Within DFT-PBE, Pd substituting for Pt in Pt2Si3 (space group P63/mmc) (1 in 12) is found to have a density of states within about 0.4 eV of the Fermi level of 0.295 states/eV per atom.
A neutral vacancy on the germanium sublattice in CGeSi4 (space group P3m1, No. 156) (24-atom supercell) was studied in GFN1-xTB (tight binding), where its density of states within about 0.4 eV of the Fermi level equals 0.409 states/eV per atom.
Phosphorus on the silicon site (site 5 of 5) in C3Ge2Si5 (space group Cm, No. 8) (1/15 substitution) was studied in DFT (LDA), where its density of states within about 0.4 eV of the Fermi level equals 0.139 states/eV per atom.
Bismuth on the tellurium site (next to 2 Mo and 1 V) in Mo3S2Te6V (space group Pmm2, No. 25) (8.33% Bi-doped) was studied in rev-vdW-DF2 (remark: doubtful: the average over energy may be far from the value at the Fermi level itself, and can even change the other way), where its density of states within about 0.4 eV of the Fermi level equals 0.358 states/eV per atom.
Within DFT-PBEsol, a neutral vacancy on the aluminum sublattice in AlBiNi6 (space group P4/mmm, No. 123) (32-atom supercell) is found to have a density of states within about 0.4 eV of the Fermi level of 0.818 states/eV per atom, a spin polarisation near the Fermi level of -20.81 %, a net spin moment of the cell of 3.467 μB and a largest spin moment on one atom of 0.293 μB.
A neutral N vacancy (next to 5 Ti and 1 Zr) in ZrTi4N5 (space group I4/m) (30-atom cell) was studied in DFT (LDA), where its density of states within about 0.4 eV of the Fermi level equals 0.432 states/eV per atom.
Within r2SCAN+D3(BJ)-ATM, a neutral S vacancy (site 4 of 4) in Sn4S5TeSe2 (space group Cm) (24-atom cell) is found to have a density of states within about 0.4 eV of the Fermi level of 0.103 states/eV per atom.
tetragonal BaNi2As2 (space group I4/mmm) was studied in PW91, where its density of states within about 0.4 eV of the Fermi level equals 0.742 states/eV per atom.
Within DFT-PBE, Ge3Pd3PtSi (space group Imm2, No. 44) is found to have a density of states within about 0.4 eV of the Fermi level of 0.251 states/eV per atom and an energy of mixing from Pd4SiGe3 and Pt4SiGe3 in the I4mm structure of -4.231 meV/atom.
Phosphorus on the arsenic site in AsNiSe (space group P213, No. 198) (1/8 substitution) was studied in DFT-r2SCAN, where its density of states within about 0.4 eV of the Fermi level equals 0.482 states/eV per atom.
Within optB88-vdW, Zn substituting for Al (next to 8 Al and 4 W) in W2PtAl5 (space group P4/mmm) (1 in 20) (remark: doubtful: the average over energy may be far from the value at the Fermi level itself, and can even change the other way) is found to have a density of states within about 0.4 eV of the Fermi level of 0.512 states/eV per atom.
Ag substituting for Ni in CaNiZnP2 (space group I-4m2) (1 in 5) was studied in DFT-r2SCAN, where its density of states within about 0.4 eV of the Fermi level equals 0.370 states/eV per atom.
Within DFT-PBE, CGeSi2 (space group P-4m2, No. 115) is found to have a density of states within about 0.4 eV of the Fermi level of 0.169 states/eV per atom.
Phosphorus on the selenium site (site 2 of 3) in MoSSe3Ta (space group P3m1, No. 156) (1/12 substitution) was studied in PBE+D3(BJ), where its density of states within about 0.4 eV of the Fermi level equals 0.464 states/eV per atom.
Within DFT-r2SCAN, Fe substituting for Co (site 2 of 7) in Rh3Co7 (space group P3m1) (4.76% Fe) is found to have a density of states within about 0.4 eV of the Fermi level of 0.950 states/eV per atom, a spin polarisation near the Fermi level of -42.53 %, a net spin moment of the cell of 44.48 μB and a largest spin moment on one atom of 2.918 μB.
Within PBE+D3(BJ), NbS3TeW (space group P3m1, No. 156) (remark: doubtful) is found to have a density of states within about 0.4 eV of the Fermi level of 0.486 states/eV per atom.
Germanium on the antimony site in NbS4Sb (space group P-6m2, No. 187) (11.1% Ge-doped) was studied in optB86b-vdW, where its density of states within about 0.4 eV of the Fermi level equals 0.589 states/eV per atom.
Within DFT-PBEsol, C2NbSi (space group P63mc, No. 186) is found to have a density of states within about 0.4 eV of the Fermi level of 0.397 states/eV per atom.
Within DFT (LDA), antimony on the titanium site in MoS3TeTi (space group P3m1, No. 156) (1/4 substitution) is found to have a density of states within about 0.4 eV of the Fermi level of 0.421 states/eV per atom, a net spin moment of the cell of 0.000 μB and a largest spin moment on one atom of 0.000 μB.
Within RPBE, lithium on the copper site in Cu2Mg (space group Fd-3m, No. 227) (1/16 substitution) is found to have a density of states within about 0.4 eV of the Fermi level of 0.379 states/eV per atom.
Within rSCAN, tantalum on the niobium site in MoNb2Si6 (space group C222, No. 21) (25% Ta-doped) is found to have a density of states within about 0.4 eV of the Fermi level of 0.283 states/eV per atom.
A neutral Sn vacancy in SnGe3 (space group R3m) (28-atom cell) was studied in DFT-PBEsol, where its density of states within about 0.4 eV of the Fermi level equals 0.258 states/eV per atom.
Antimony on the tungsten site in TaTe4W (space group P-6m2, No. 187) (1/4 substitution) was studied in DFT-PBE (remark: doubtful), where its density of states within about 0.4 eV of the Fermi level equals 0.607 states/eV per atom.
Co substituting for Ni (site 2 of 5) in MnFe3Ni12 (space group P4/mmm) (4.17% Co) was studied in optB88-vdW, where its density of states within about 0.4 eV of the Fermi level equals 0.931 states/eV per atom, its spin polarisation near the Fermi level equals -37.09 %, its net spin moment of the cell equals 38.04 μB and its largest spin moment on one atom equals 3.090 μB.
Zinc on the indium site in InNTi2 MAX phase (1/8 substitution) was studied in WC, where its density of states within about 0.4 eV of the Fermi level equals 0.488 states/eV per atom.
Within DFT-r2SCAN, gallium on the silicon site (site 2 of 4) in PdSi4TiZr2 (space group Pm, No. 6) (12.5% Ga-doped) is found to have a density of states within about 0.4 eV of the Fermi level of 0.506 states/eV per atom.
A neutral aluminum-on-tantalum antisite in AlCHfTa (space group P-3m1, No. 164) (32-atom supercell) was studied in DFT (LDA), where its density of states within about 0.4 eV of the Fermi level equals 0.345 states/eV per atom.
Within DFT-r2SCAN, Zr2CS MAX phase (space group P63/mmc) is found to have a density of states within about 0.4 eV of the Fermi level of 0.222 states/eV per atom.
Within DFT-PBEsol, WHf2VO8 (space group C222) is found to have a density of states within about 0.4 eV of the Fermi level of 0.454 states/eV per atom, a spin polarisation near the Fermi level of 76.09 % and a largest spin moment on one atom of 1.990 μB.
AlLi2Pd (space group F-43m, No. 216) was studied in vdW-DF-cx (remark: doubtful), where its density of states within about 0.4 eV of the Fermi level equals 0.374 states/eV per atom.
Phosphorus on the selenium site in rock-salt LaSe (space group Fm-3m, No. 225) (1/16 substitution) was studied in DFT-PBE, where its density of states within about 0.4 eV of the Fermi level equals 0.607 states/eV per atom.
Cu substituting for Mn in MnB2 (space group P6/mmm) (1 in 8) was studied in DFT-PBEsol, where its density of states within about 0.4 eV of the Fermi level equals 0.330 states/eV per atom, its spin polarisation near the Fermi level equals 18.49 %, its net spin moment of the cell equals 3.859 μB and its largest spin moment on one atom equals 2.334 μB.